With GGA-PBEsol, we obtain for the neutral Cs vacancy (V(Cs)) in MnSrCs2Br6 [P-3m1] (calculated in a cell of 30 atoms) a cell spin magnetic moment of 14 μ_B and a maximum local spin moment of 4.223 μ_B.
Calculations on substitutional Ni on the Cu site (Ni(Cu)) in HgCuAgGeS4 [I-4] (substituted fraction x = 1/4) with GGA-PBEsol yield a cell spin magnetic moment of 0.962 μ_B and a maximum local spin moment of 0.590 μ_B.
Calculations on a neutral N-on-C antisite defect (N(C)) in NaHCN2 [Pbcm] (calculated in a cell of 40 atoms) with GGA-PBEsol yield a cell spin magnetic moment of 1 μ_B and a maximum local spin moment of 0.235 μ_B.
With SOGGA, we obtain for substitutional vanadium on the Si site in wurtzite-derived BeSiN2 (substituted fraction x = 1/8) a cell spin magnetic moment of 0.998 μ_B and a maximum local spin moment of 0.902 μ_B.
With GGA-PBEsol, we obtain for substitutional As on the S site (As(S)) (site 3 of 5) in Zn7MgS5Se3 [Cm] (substituted fraction x = 1/10) (remark: doubtful) a cell spin magnetic moment of 0.333 μ_B and a maximum local spin moment of 0.092 μ_B.
With LDA, we obtain for substitutional N on the O site (N(O)) (site 6 of 6) in Sr2H3B5O11 [C2] (substituted fraction x = 1/22) a cell spin magnetic moment of 1 μ_B and a maximum local spin moment of 0.631 μ_B.
With mBEEF, we obtain for substitutional Bi on the Nb site (Bi(Nb)) in monoclinic NbGdO4 (substituted fraction x = 1/4) a cell spin magnetic moment of 28 μ_B and a maximum local spin moment of 6.823 μ_B.
With GGA-PBEsol, we obtain for neutral F in an interstitial position (F(i)) in Mn2RaO3 [C2/m] (calculated in a cell of 36 atoms) a cell spin magnetic moment of 1 μ_B and a maximum local spin moment of 3.875 μ_B.
With r2SCAN+rVV10, we obtain for a neutral Sn-on-Te antisite defect (Sn(Te)) (next to 1 Ca, 3 Pb and 2 Sn) in SnPb2CaTe4 [P2/m] (calculated in a cell of 32 atoms) (remark: doubtful: the moment doesn't fit the electron count, so bands are partly filled on this k-mesh) a cell spin magnetic moment of 1.3 μ_B and a maximum local spin moment of 0.265 μ_B.
Calculations on S substituting for O (next to 1 V) in CaV2O5 [Pmmn] (1 in 20) with r²SCAN (remark: not the ground state) yield a cell spin magnetic moment of 8 μ_B and a maximum local spin moment of 0.943 μ_B.
With AM05, we obtain for the neutral Ga vacancy (V(Ga)) (site 2 of 2) in GaCsSe2 [C2] (calculated in a cell of 32 atoms) a cell spin magnetic moment of 1 μ_B and a maximum local spin moment of 0.253 μ_B.
With r²SCAN, we obtain for Ge substituting for Al in Al2O3 [Pbcn] (1 in 16) (remark: doubtful: the cell isn't fully relaxed) a cell spin magnetic moment of 1 μ_B and a maximum local spin moment of 0.248 μ_B.
With GGA-PBEsol, we obtain for substitutional C on the N site (C(N)) (site 2 of 4) in Al2Ga3InN6 [Pmm2] (substituted fraction x = 1/12) (remark: doubtful) a cell spin magnetic moment of 0.310 μ_B and a maximum local spin moment of 0.099 μ_B.
With r²SCAN, we obtain for the neutral S vacancy (V(S)) (site 2 of 3) in CrLa3BeS7 [P63] (calculated in a cell of 24 atoms) (remark: not the ground state) a cell spin magnetic moment of 8 μ_B and a maximum local spin moment of 3.396 μ_B.
Calculations on substitutional Pb on the Nb site (Pb(Nb)) in NbLaBa2O6 [C2/m] (substituted fraction x = 1/4) with vdW-DF yield a cell spin magnetic moment of 0.999 μ_B and a maximum local spin moment of 0.113 μ_B.
With PBEsol+D3(BJ), we obtain for substitutional Si on the Zn site (Si(Zn)) in chalcopyrite-type SnZnSb2 (substituted fraction x = 1/8) (remark: doubtful) a cell spin magnetic moment of 0.471 μ_B and a maximum local spin moment of 0.030 μ_B.
Calculations on Hf substituting for Bi in LaBiO4 [P21/c] (1 in 4) with optB88-vdW yield a cell spin magnetic moment of 0.974 μ_B and a maximum local spin moment of 0.129 μ_B.
With r²SCAN, we obtain for a neutral Mo-on-Hg antisite defect (Mo(Hg)) in MoHgO4 [C2/c] (calculated in a cell of 24 atoms) (remark: doubtful: the moment doesn't fit the electron count, so bands are partly filled on this k-mesh) a cell spin magnetic moment of 2.634 μ_B and a maximum local spin moment of 2.265 μ_B.
Calculations on Sn substituting for In (site 4 of 8) in In4TeSe2S [Pm] (1 in 16) with HSE06+D3(BJ) (remark: doubtful) yield a cell spin magnetic moment of 0.500 μ_B and a maximum local spin moment of 0.084 μ_B.
Calculations on the neutral Ta vacancy (V(Ta)) in Ta2MgN4 [Cmcm] (calculated in a cell of 42 atoms) with GGA-PBEsol (remark: doubtful: the moment doesn't fit the electron count, so bands are partly filled on this k-mesh) yield a cell spin magnetic moment of 2.104 μ_B and a maximum local spin moment of 0.869 μ_B.
Calculations on substitutional vanadium on the Ge site in Tl2GeSe3 [P-1] (substituted fraction x = 1/6) with r²SCAN yield a cell spin magnetic moment of 1 μ_B and a maximum local spin moment of 1.032 μ_B.
Calculations on a neutral As interstitial in Al2PAs [P3m1] (64-atom cell) with r²SCAN (remark: doubtful) yield a cell spin magnetic moment of 0.111 μ_B and a maximum local spin moment of 0.020 μ_B.
Calculations on substitutional Re on the Y site (Re(Y)) in B1 YN (substituted fraction x = 1/16) with r2SCAN+D3(BJ) yield a cell spin magnetic moment of 2 μ_B and a maximum local spin moment of 1.365 μ_B.
With r²SCAN, we obtain for Nb substituting for Ti in TiCoPtAl [R3m] (1 in 8) (remark: doubtful: the moment doesn't fit the electron count, so bands are partly filled on this k-mesh) a cell spin magnetic moment of 0.772 μ_B and a maximum local spin moment of 1.689 μ_B.
With GGA-PBEsol, we obtain for the neutral P vacancy (V(P)) (site 3 of 7) in AlIn7P7As [Pm] (calculated in a cell of 32 atoms) (remark: doubtful) a cell spin magnetic moment of 0.139 μ_B and a maximum local spin moment of 0.014 μ_B.
Calculations on I substituting for Cl (site 2 of 3) in K2MnHgCl6 [P-1] (1 in 18) with GGA-PBEsol (remark: not the ground state) yield a cell spin magnetic moment of 15 μ_B and a maximum local spin moment of 4.313 μ_B.
Calculations on substitutional Bi on the Sn site (Bi(Sn)) (next to 1 S and 5 Se) in SnVS2Se2 [Pm] (12.5% Bi substitution) with HSE06+D3(BJ) (remark: doubtful: the cells may differ in a second way, such as a distortion that only some of them made, so their differences needn't come from the stated change) yield a cell spin magnetic moment of 6.801 μ_B and a maximum local spin moment of 1.545 μ_B.
With r2SCAN0, we obtain for Pb substituting for In (site 1 of 4) in In4Ga4Se7Te [Pm] (1 in 8) (remark: doubtful) a cell spin magnetic moment of 0.500 μ_B and a maximum local spin moment of 0.087 μ_B.
Calculations on substitutional P on the O site (P(O)) (site 2 of 2) in beta-BeH2O2 (substituted fraction x = 1/16) with AM05 yield a cell spin magnetic moment of 1 μ_B.
With r²SCAN, we obtain for substitutional Na on the Ca site (Na(Ca)) in CaKCl3 [Cmcm] (substituted fraction x = 1/6) a cell spin magnetic moment of 0.999 μ_B and a maximum local spin moment of 0.159 μ_B.
With r2SCAN+D3(BJ), we obtain for substitutional Bi on the Si site (Bi(Si)) in SiS2 [P21/c] (substituted fraction x = 1/12) a cell spin magnetic moment of 1 μ_B and a maximum local spin moment of 0.214 μ_B.
Calculations on substitutional Ni on the Bi site (Ni(Bi)) in tetragonal scheelite VBiO4 (substituted fraction x = 1/4) with GGA-PBEsol (remark: doubtful: the moment doesn't fit the electron count, so bands are partly filled on this k-mesh) yield a cell spin magnetic moment of 2.728 μ_B and a maximum local spin moment of 1.616 μ_B.